Calculations on a substitutional lead impurity at the carbon site in beta-SiC (neutral charge state, defect density 1×10²⁰ cm⁻³) with HSE06 (partly with r2SCAN force constants) + T-matrix and Boltzmann transport (remark: the same calculation in r2SCAN missed its lab check) yield a lattice thermal conductivity at room temperature with defect scattering from the mass difference only of 165 W/(m·K) and a lattice thermal conductivity at room temperature with defect scattering from force-constant changes only of 304 W/(m·K).
With HSE06 (partly with r2SCAN force constants) + T-matrix and Boltzmann transport, we obtain for K on C's site in C (Fd-3m) (charge +1, 2 unpaired electrons, no free-carrier scattering, 1e20 defects/cm³) (remark: the same calculation in r2SCAN missed its lab check on dopants that give free carriers; leaves out scattering by the defect's spin or reorientation; from a small supercell, whose images affect the defect strongly; rough, as it relaxed to another structure than r2SCAN's; that move may be an artifact of one k-point) a lattice thermal conductivity at room temperature with defect scattering from the mass difference only of 925 W/(m·K) and a lattice thermal conductivity at room temperature with defect scattering from force-constant changes only of 644 W/(m·K).
With PBEsol (partly with r2SCAN force constants) + T-matrix and Boltzmann transport, we obtain for a substitutional aluminum impurity at the gallium site in alpha-Ga2O3 (No. 167) (isotropic average, with 1e20 neutral defects per cm³) (remark: the same calculation in r2SCAN missed its lab check) a phonon thermal conductivity kph at room temperature for a Casimir length of 20 nm of 5.55 W/(m·K), a phonon thermal conductivity kph at room temperature for a Casimir length of 100 nm of 8.55 W/(m·K) and a phonon thermal conductivity kph at room temperature for a Casimir length of 1000 nm of 12.5 W/(m·K).
With r2SCAN + T-matrix and Boltzmann transport, we obtain for interstitial Li in diamond cubic Si (Fd-3m) (charge +1, no free-carrier scattering, 1e20 defects/cm³) (remark: this method missed its lab check on dopants that give free carriers) a κ_lat at room temperature with defect-induced IFC changes alone (defect mass set to zero) of 139 W/(m·K).
Calculations on a magnesium interstitial defect in rhombohedral ZnInGaO4 (No. 160) (ordered model, q = +2, n_def = 1×10²⁰ cm⁻³, without phonon-carrier scattering) with r2SCAN + T-matrix and Boltzmann transport (remark: this method missed its lab check on dopants that give free carriers; the defect's scattering is probably a little low; the real, disordered material conducts heat much less well) yield a phonon thermal conductivity normal to the c-axis at room temperature of 20.7 W/(m·K) and a phonon thermal conductivity parallel to the c-axis at room temperature of 17.1 W/(m·K).
With HSE06 (partly with r2SCAN force constants) + T-matrix and Boltzmann transport, we obtain for Ca on Ga's site in zinc-blende GaAs (F-43m) (charge -1, no free-carrier scattering, 1e20 defects/cm³) (remark: the same calculation in r2SCAN missed its lab check on dopants that give free carriers; the defect's scattering is probably a little low; from a small supercell, whose images affect the defect strongly) a phonon thermal conductivity kph at room temperature for a Casimir length of 20 nm of 5.60 W/(m·K), a phonon thermal conductivity kph at room temperature for a Casimir length of 100 nm of 10.3 W/(m·K) and a phonon thermal conductivity kph at room temperature for a Casimir length of 1000 nm of 15.9 W/(m·K).
With r2SCAN + T-matrix and Boltzmann transport, we obtain for a substitutional manganese impurity at the silicon site in β-Si3N4 (defect conc. 1E20/cm3, q = -2, 5 unpaired e⁻, directional avg., excl. free-carrier scattering) (remark: this method missed its lab check on dopants that give free carriers; the defect's scattering is probably a little low; leaves out scattering by the defect's spin or reorientation; may not be converged in the phonon mesh; this method makes the pure crystal's conductivity far too high) a lattice thermal conductivity at room temperature with defect scattering from force-constant changes only of 87.9 W/(m·K).
With HSE06 (partly with r2SCAN force constants) + T-matrix and Boltzmann transport, we obtain for interstitial Mn in wurtzite AlN (P63mc) (charge +1, no free-carrier scattering, averaged over directions) (remark: the same calculation in r2SCAN missed its lab check on dopants that give free carriers; the defect's scattering is probably a little low) a κph (T = 300 K, n_def = 1 × 10¹⁷ cm⁻³) of 340 W/(m·K), a κph (T = 300 K, n_def = 1 × 10¹⁸ cm⁻³) of 336 W/(m·K), a phononic thermal conductivity at room temperature with 1 × 10¹⁹ defects per cubic centimetre of 306 W/(m·K), a κph (T = 300 K, N_def = 1 × 10²⁰ cm⁻³) of 181 W/(m·K) and a lattice thermal conductivity κL (300 K, 1e21 defects/cm³) of 59.9 W/(m·K).
With HSE06 (partly with r2SCAN force constants) + T-matrix and Boltzmann transport, we obtain for a substitutional strontium impurity at the aluminum site in alpha-Al2O3 (No. 167) (charge state -1, off-center Sr, free-carrier scattering neglected, defect concentration 1×10²⁰ cm⁻³, directionally averaged) (remark: the same calculation in r2SCAN missed its lab check on dopants that give free carriers; the defect's scattering is probably a little low) a lattice thermal conductivity at room temperature with defect scattering from force-constant changes only of 30.0 W/(m·K).
With r2SCAN + T-matrix and Boltzmann transport, we obtain for a substitutional niobium impurity at the germanium site in zinc-blende GeSi (ordered approximant, q = -1 defect with 2 unpaired e⁻, free-carrier scattering not included) (remark: this method missed its lab check on dopants that give free carriers; leaves out scattering by the defect's spin or reorientation; the real, disordered material conducts heat much less well) a κph (T = 300 K, n_def = 1 × 10¹⁷ cm⁻³) of 127 W/(m·K), a κph (T = 300 K, n_def = 1 × 10¹⁸ cm⁻³) of 123 W/(m·K), a phononic thermal conductivity at room temperature with 1 × 10¹⁹ defects per cubic centimetre of 98.8 W/(m·K), a κph (T = 300 K, N_def = 1 × 10²⁰ cm⁻³) of 49.3 W/(m·K) and a lattice thermal conductivity κL (300 K, 1e21 defects/cm³) of 17.6 W/(m·K).
Calculations on a substitutional sulfur impurity at the oxygen site in bixbyite In2O3 (No. 206) (electrically neutral) with r2SCAN + T-matrix and Boltzmann transport (remark: this method missed its lab check) yield a κph (T = 300 K, n_def = 1 × 10¹⁷ cm⁻³) of 13.4 W/(m·K), a κph (T = 300 K, n_def = 1 × 10¹⁸ cm⁻³) of 13.4 W/(m·K), a phononic thermal conductivity at room temperature with 1 × 10¹⁹ defects per cubic centimetre of 13.3 W/(m·K), a κph (T = 300 K, N_def = 1 × 10²⁰ cm⁻³) of 12.1 W/(m·K) and a lattice thermal conductivity κL (300 K, 1e21 defects/cm³) of 8.32 W/(m·K).
Calculations on a substitutional carbon impurity at the beryllium site in wurtzite BeO (No. 186) (q = -4, C relaxed off-site to a vacancy–interstitial-like geometry, no electron–phonon scattering, isotropic average) with r2SCAN + T-matrix and Boltzmann transport (remark: this method missed its lab check on dopants that give free carriers; the defect's scattering is probably a little low) yield a κph (T = 300 K, n_def = 1 × 10¹⁷ cm⁻³) of 352 W/(m·K), a κph (T = 300 K, n_def = 1 × 10¹⁸ cm⁻³) of 340 W/(m·K), a phononic thermal conductivity at room temperature with 1 × 10¹⁹ defects per cubic centimetre of 255 W/(m·K), a κph (T = 300 K, N_def = 1 × 10²⁰ cm⁻³) of 92.6 W/(m·K) and a lattice thermal conductivity κL (300 K, 1e21 defects/cm³) of 23.9 W/(m·K).
With HSE06 (partly with r2SCAN force constants) + T-matrix and Boltzmann transport, we obtain for a zinc interstitial defect in c-BN (q = +2, n_def = 1 × 10²⁰ cm⁻³, no scattering by free carriers) (remark: the same calculation in r2SCAN missed its lab check on dopants that give free carriers; the defect's scattering is probably a little low; from a small supercell, whose images affect the defect strongly) a phonon thermal conductivity kph at room temperature for a Casimir length of 20 nm of 50.1 W/(m·K), a phonon thermal conductivity kph at room temperature for a Casimir length of 100 nm of 106 W/(m·K) and a phonon thermal conductivity kph at room temperature for a Casimir length of 1000 nm of 167 W/(m·K).
Calculations on F on As's site in cubic BAs (F-43m) (neutral, F relaxed off the site) with PBEsol (partly with r2SCAN force constants) + T-matrix and Boltzmann transport (remark: the same calculation in r2SCAN missed its lab check; rough, as it's largely extrapolated to long waves; from a small supercell, whose images affect the defect strongly) yield a lattice thermal conductivity κL (300 K, 1e21 defects/cm³) of 32.5 W/(m·K).
Calculations on a substitutional gold impurity at the magnesium site in rock-salt MgO (+1 charge state with 2 unpaired e⁻, excluding scattering by free carriers) with HSE06 (partly with r2SCAN force constants) + T-matrix and Boltzmann transport (remark: the same calculation in r2SCAN missed its lab check on dopants that give free carriers; the defect's scattering is probably a little low; leaves out scattering by the defect's spin or reorientation) yield a κph (T = 300 K, n_def = 1 × 10¹⁷ cm⁻³) of 54.8 W/(m·K), a κph (T = 300 K, n_def = 1 × 10¹⁸ cm⁻³) of 54.4 W/(m·K), a phononic thermal conductivity at room temperature with 1 × 10¹⁹ defects per cubic centimetre of 51.1 W/(m·K), a κph (T = 300 K, N_def = 1 × 10²⁰ cm⁻³) of 37.6 W/(m·K) and a lattice thermal conductivity κL (300 K, 1e21 defects/cm³) of 14.8 W/(m·K).
Calculations on Ag on Ga's site in wurtzite GaN (P63mc) (charge -2, no free-carrier scattering, 1e20 defects/cm³, averaged over directions) with HSE06 (partly with r2SCAN force constants) + T-matrix and Boltzmann transport (remark: the same calculation in r2SCAN missed its lab check on dopants that give free carriers) yield a lattice thermal conductivity at room temperature with defect scattering from the mass difference only of 183 W/(m·K).